First-principles data

## rhombohedral HfO2 (111) slab model (space group R3, No. 146, 5 cation layers, no substrate), indexed on a 5.1 × 5.1 × 5.1 Å cell, with 2 H2O taken up on each face per 44 Å² cell, faces named by its polarization as cut
LDA on r²SCAN+rVV10 geometries results
remark: the same calculation in r2SCAN+rVV10 missed its lab check; the film left that phase as it relaxed, and what it became depends on the search; rough, as the bare film leaves this phase
energy change from the bare film (per H2O taken up, negative if favorable): -1.632 eV

## a free-standing (101) film of 8 cation layers cut from non-polar orthorhombic (Pbcn) ZrO2, indexed on a 5.0 × 5.6 × 5.2 Å cell, with 3 H2O taken up on each face per 41 Å² cell
r²SCAN on r²SCAN+rVV10 geometries results
remark: the same calculation in r2SCAN+rVV10 missed its lab check; the Pbcn crystal isn't quite a minimum; rough, as the bare film leaves this phase
energy change from the bare film (per H2O taken up, negative if favorable): -1.060 eV

## t-Hf0.5Zr0.5O2 (100) slab in vacuum (P42/nmc, 8 cation layers), indexing cell: 3.6 × 3.6 × 5.2 Å, cation order: alternating Hf/Zr planes, H2O coverage: 5 per 37 Å² cell on each face
r²SCAN+rVV10 results
remark: this method missed its lab check; rough, as the bare film leaves this phase
energy change from the bare film (per H2O taken up, negative if favorable): -1.113 eV